| Formula | Case | Method | Remark | Shortest bond from adsorbate C to surface Cu [Å] |
|---|---|---|---|---|
| Co<sub>2</sub>(CO)<sub>8</sub> adsorbed on the clean Cu(111) surface | not dissociated, surface concentration 1.14E14 cm-2 | vdW-DF2 | at best metastable, as a reacted form is lower in r2SCAN+rVV10 | 2.15 |